DFT results

A Zn atom (neighbours O at 1.97, 2.00, 2.03 and 2.06 Å; nearest metal Zn at 2.78 Å) in InGaZnO4 (amorphous, quench rate = 3 K/ps) (sample 4, generated by quenching, no defect introduced) was studied in LAK ΔSCF on r2SCAN geometries (remark: not checked against measurements; a learned potential made the glass), where its Zn 2p XPS binding energy shift vs. the mean over Zn atoms in the defect-free film equals 0.30 eV.